MgHgZn2O4 (I-42m) by Boltzmann equation in r²SCAN -> proportion of the phonon thermal conductivity due to interband tunnelling at 300 K in r2SCAN 4.46 %, κ_ph anisotropy ratio (max/min, 300 K, r2SCAN-BTE) 1.65, lattice contribution to the thermal conductivity along the least conducting axis at 300 K, calculated by solving the BTE with the r²SCAN functional 2.94 W m-1 K-1, mean phonon Γ/ω (r2SCAN, 300 K) 2.1 %, lattice thermal conductivity (κ_xx + κ_yy + κ_zz)/3 at 300 K (r2SCAN, BTE) 4.21 W m-1 K-1
Ag2FeSnS4 (I-42m) by Boltzmann equation in r²SCAN -> proportion of the phonon thermal conductivity due to interband tunnelling at 300 K in r2SCAN 9.31 %, mean phonon Γ/ω (r2SCAN, 300 K) 3.8 %
tetragonal Li₂EuGeSe₄ (I-42m) by Boltzmann equation in r²SCAN -> proportion of the phonon thermal conductivity due to interband tunnelling at 300 K in r2SCAN 5.47 %, mean phonon Γ/ω (r2SCAN, 300 K) 2.3 %
Zn2GaO2N (Cmc21) by Boltzmann equation in r²SCAN -> proportion of the phonon thermal conductivity due to interband tunnelling at 300 K in r2SCAN 0.66 %, κ_ph anisotropy ratio (max/min, 300 K, r2SCAN-BTE) 1.21, lattice contribution to the thermal conductivity along the least conducting axis at 300 K, calculated by solving the BTE with the r²SCAN functional 33.05 W m-1 K-1, mean phonon Γ/ω (r2SCAN, 300 K) 1.0 %, lattice thermal conductivity (κ_xx + κ_yy + κ_zz)/3 at 300 K (r2SCAN, BTE) 36.78 W m-1 K-1
triclinic SrNb₄O₁₀ (P1) by Boltzmann equation in r²SCAN -> proportion of the phonon thermal conductivity due to interband tunnelling at 300 K in r2SCAN 13.69 %, κ_ph anisotropy ratio (max/min, 300 K, r2SCAN-BTE) 1.60, lattice contribution to the thermal conductivity along the least conducting axis at 300 K, calculated by solving the BTE with the r²SCAN functional 2.61 W m-1 K-1, mean phonon Γ/ω (r2SCAN, 300 K) 2.4 %, lattice thermal conductivity (κ_xx + κ_yy + κ_zz)/3 at 300 K (r2SCAN, BTE) 3.56 W m-1 K-1
HgBeSe2 (I-42d) by Boltzmann equation in r²SCAN -> proportion of the phonon thermal conductivity due to interband tunnelling at 300 K in r2SCAN 8.50 %, κ_ph anisotropy ratio (max/min, 300 K, r2SCAN-BTE) 1.09, lattice contribution to the thermal conductivity along the least conducting axis at 300 K, calculated by solving the BTE with the r²SCAN functional 1.39 W m-1 K-1, mean phonon Γ/ω (r2SCAN, 300 K) 3.2 %, lattice thermal conductivity (κ_xx + κ_yy + κ_zz)/3 at 300 K (r2SCAN, BTE) 1.47 W m-1 K-1
columbite CaNb₂O₆ by Boltzmann equation in r²SCAN -> proportion of the phonon thermal conductivity due to interband tunnelling at 300 K in r2SCAN 14.3 %, κ_ph anisotropy ratio (max/min, 300 K, r2SCAN-BTE) 1.93, lattice contribution to the thermal conductivity along the least conducting axis at 300 K, calculated by solving the BTE with the r²SCAN functional 2.98 W m-1 K-1, mean phonon Γ/ω (r2SCAN, 300 K) 2.0 %, lattice thermal conductivity (κ_xx + κ_yy + κ_zz)/3 at 300 K (r2SCAN, BTE) 3.96 W m-1 K-1
monoclinic CaGeO₃ (C2/c) by Boltzmann equation in r²SCAN -> proportion of the phonon thermal conductivity due to interband tunnelling at 300 K in r2SCAN 10.1 %, κ_ph anisotropy ratio (max/min, 300 K, r2SCAN-BTE) 1.72, lattice contribution to the thermal conductivity along the least conducting axis at 300 K, calculated by solving the BTE with the r²SCAN functional 3.74 W m-1 K-1, mean phonon Γ/ω (r2SCAN, 300 K) 1.8 %, lattice thermal conductivity (κ_xx + κ_yy + κ_zz)/3 at 300 K (r2SCAN, BTE) 4.92 W m-1 K-1
fergusonite GdNbO₄ by Boltzmann equation in r²SCAN -> proportion of the phonon thermal conductivity due to interband tunnelling at 300 K in r2SCAN 8.30 %, mean phonon Γ/ω (r2SCAN, 300 K) 2.4 %
AgMg2GaTe4 (I-42m) by Boltzmann equation in r²SCAN -> proportion of the phonon thermal conductivity due to interband tunnelling at 300 K in r2SCAN 2.69 %, κ_ph anisotropy ratio (max/min, 300 K, r2SCAN-BTE) 1.01, lattice contribution to the thermal conductivity along the least conducting axis at 300 K, calculated by solving the BTE with the r²SCAN functional 2.73 W m-1 K-1, mean phonon Γ/ω (r2SCAN, 300 K) 1.5 %, lattice thermal conductivity (κ_xx + κ_yy + κ_zz)/3 at 300 K (r2SCAN, BTE) 2.74 W m-1 K-1
Ag2ZnSiS4 (I-4) by Boltzmann equation in r²SCAN -> proportion of the phonon thermal conductivity due to interband tunnelling at 300 K in r2SCAN 16.63 %, κ_ph anisotropy ratio (max/min, 300 K, r2SCAN-BTE) 1.23, lattice contribution to the thermal conductivity along the least conducting axis at 300 K, calculated by solving the BTE with the r²SCAN functional 0.67 W m-1 K-1, mean phonon Γ/ω (r2SCAN, 300 K) 4.4 %, lattice thermal conductivity (κ_xx + κ_yy + κ_zz)/3 at 300 K (r2SCAN, BTE) 0.77 W m-1 K-1
hexagonal ScGaO₃ (P6₃cm) by Boltzmann equation in r²SCAN -> proportion of the phonon thermal conductivity due to interband tunnelling at 300 K in r2SCAN 6.24 %, κ_ph anisotropy ratio (max/min, 300 K, r2SCAN-BTE) 1.04, lattice contribution to the thermal conductivity along the least conducting axis at 300 K, calculated by solving the BTE with the r²SCAN functional 12.78 W m-1 K-1, mean phonon Γ/ω (r2SCAN, 300 K) 1.7 %, lattice thermal conductivity (κ_xx + κ_yy + κ_zz)/3 at 300 K (r2SCAN, BTE) 12.94 W m-1 K-1
tetragonal ordered AgIn₀.₅Ga₀.₅Se₂ (I-42m) by Boltzmann equation in r²SCAN -> proportion of the phonon thermal conductivity due to interband tunnelling at 300 K in r2SCAN 13.75 %, κ_ph anisotropy ratio (max/min, 300 K, r2SCAN-BTE) 1.39, lattice contribution to the thermal conductivity along the least conducting axis at 300 K, calculated by solving the BTE with the r²SCAN functional 0.79 W m-1 K-1, mean phonon Γ/ω (r2SCAN, 300 K) 6.8 %, lattice thermal conductivity (κ_xx + κ_yy + κ_zz)/3 at 300 K (r2SCAN, BTE) 0.99 W m-1 K-1
orthorhombic Y₂CrSbO₇ (Imma) by Boltzmann equation in r²SCAN -> proportion of the phonon thermal conductivity due to interband tunnelling at 300 K in r2SCAN 14.49 %, mean phonon Γ/ω (r2SCAN, 300 K) 3.6 %
orthorhombic SrLu₂S₄ (Pnma) by Boltzmann equation in r²SCAN -> proportion of the phonon thermal conductivity due to interband tunnelling at 300 K in r2SCAN 6.19 %, κ_ph anisotropy ratio (max/min, 300 K, r2SCAN-BTE) 2.36, lattice contribution to the thermal conductivity along the least conducting axis at 300 K, calculated by solving the BTE with the r²SCAN functional 1.91 W m-1 K-1, mean phonon Γ/ω (r2SCAN, 300 K) 1.8 %, lattice thermal conductivity (κ_xx + κ_yy + κ_zz)/3 at 300 K (r2SCAN, BTE) 2.95 W m-1 K-1
rhombohedral Mg₃WO₆ (R-3) by Boltzmann equation in r²SCAN -> proportion of the phonon thermal conductivity due to interband tunnelling at 300 K in r2SCAN 21.84 %, κ_ph anisotropy ratio (max/min, 300 K, r2SCAN-BTE) 1.12, lattice contribution to the thermal conductivity along the least conducting axis at 300 K, calculated by solving the BTE with the r²SCAN functional 3.38 W m-1 K-1, mean phonon Γ/ω (r2SCAN, 300 K) 3.8 %, lattice thermal conductivity (κ_xx + κ_yy + κ_zz)/3 at 300 K (r2SCAN, BTE) 3.65 W m-1 K-1
γ-Sr₂GeSe₄ by Boltzmann equation in r²SCAN -> proportion of the phonon thermal conductivity due to interband tunnelling at 300 K in r2SCAN 36.82 %, κ_ph anisotropy ratio (max/min, 300 K, r2SCAN-BTE) 1.15, lattice contribution to the thermal conductivity along the least conducting axis at 300 K, calculated by solving the BTE with the r²SCAN functional 0.45 W m-1 K-1, mean phonon Γ/ω (r2SCAN, 300 K) 5.4 %, lattice thermal conductivity (κ_xx + κ_yy + κ_zz)/3 at 300 K (r2SCAN, BTE) 0.48 W m-1 K-1
tetragonal GdVO₄ (I4₁/a) by Boltzmann equation in r²SCAN -> proportion of the phonon thermal conductivity due to interband tunnelling at 300 K in r2SCAN 5.04 %, mean phonon Γ/ω (r2SCAN, 300 K) 1.7 %
orthorhombic Sr(N₃)₂ (Fddd) by Boltzmann equation in r²SCAN -> proportion of the phonon thermal conductivity due to interband tunnelling at 300 K in r2SCAN 25.1 %, κ_ph anisotropy ratio (max/min, 300 K, r2SCAN-BTE) 1.51, lattice contribution to the thermal conductivity along the least conducting axis at 300 K, calculated by solving the BTE with the r²SCAN functional 1.24 W m-1 K-1, mean phonon Γ/ω (r2SCAN, 300 K) 7.7 %, lattice thermal conductivity (κ_xx + κ_yy + κ_zz)/3 at 300 K (r2SCAN, BTE) 1.57 W m-1 K-1
monoclinic NiTeO₄ (P2₁/c) by Boltzmann equation in r²SCAN -> proportion of the phonon thermal conductivity due to interband tunnelling at 300 K in r2SCAN 1.16 %, mean phonon Γ/ω (r2SCAN, 300 K) 0.9 %
hexagonal KLiS (P6₃/mmc) by Boltzmann equation in r²SCAN -> proportion of the phonon thermal conductivity due to interband tunnelling at 300 K in r2SCAN 2.39 %, κ_ph anisotropy ratio (max/min, 300 K, r2SCAN-BTE) 1.60, lattice contribution to the thermal conductivity along the least conducting axis at 300 K, calculated by solving the BTE with the r²SCAN functional 2.75 W m-1 K-1, mean phonon Γ/ω (r2SCAN, 300 K) 1.9 %, lattice thermal conductivity (κ_xx + κ_yy + κ_zz)/3 at 300 K (r2SCAN, BTE) 3.86 W m-1 K-1
AgMg2InS4 (Cm) by Boltzmann equation in r²SCAN -> proportion of the phonon thermal conductivity due to interband tunnelling at 300 K in r2SCAN 7.70 %, κ_ph anisotropy ratio (max/min, 300 K, r2SCAN-BTE) 2.23, lattice contribution to the thermal conductivity along the least conducting axis at 300 K, calculated by solving the BTE with the r²SCAN functional 1.15 W m-1 K-1, mean phonon Γ/ω (r2SCAN, 300 K) 3.1 %, lattice thermal conductivity (κ_xx + κ_yy + κ_zz)/3 at 300 K (r2SCAN, BTE) 1.80 W m-1 K-1
brownmillerite Ba₂In₂O₅ by Boltzmann equation in r²SCAN -> proportion of the phonon thermal conductivity due to interband tunnelling at 300 K in r2SCAN 13.4 %, κ_ph anisotropy ratio (max/min, 300 K, r2SCAN-BTE) 1.12, lattice contribution to the thermal conductivity along the least conducting axis at 300 K, calculated by solving the BTE with the r²SCAN functional 2.63 W m-1 K-1, mean phonon Γ/ω (r2SCAN, 300 K) 3.3 %, lattice thermal conductivity (κ_xx + κ_yy + κ_zz)/3 at 300 K (r2SCAN, BTE) 2.76 W m-1 K-1
Lu2O2(O2) (C2/m) by Boltzmann equation in r²SCAN -> proportion of the phonon thermal conductivity due to interband tunnelling at 300 K in r2SCAN 0.75 %, κ_ph anisotropy ratio (max/min, 300 K, r2SCAN-BTE) 1.25, lattice contribution to the thermal conductivity along the least conducting axis at 300 K, calculated by solving the BTE with the r²SCAN functional 18.12 W m-1 K-1, mean phonon Γ/ω (r2SCAN, 300 K) 1.1 %, lattice thermal conductivity (κ_xx + κ_yy + κ_zz)/3 at 300 K (r2SCAN, BTE) 20.81 W m-1 K-1